Simulation summary

cubic He₂NiMoF₆ (#225)
functional: DFT (r2SCAN)
average volume per atom: 12 Å3/atom

chalcopyrite AgFeSe2 (I-42d)
functional: r²SCAN+rVV10
average volume per atom: 24 Å3/atom

tetragonal Ru₂EuSb₂ (#139)
functional: DFT (r2SCAN)
ρ: 9.00 g/cm³
energy relative to the most stable decomposition products: 45 meV/atom
cohesive energy per atom: 4.49 eV atom⁻¹
N(EF): 0.47 per eV per atom

tetragonal Nb₄KO₅F (#123)
functional: DFT (PBE)
bulk modulus B0: 144 GPa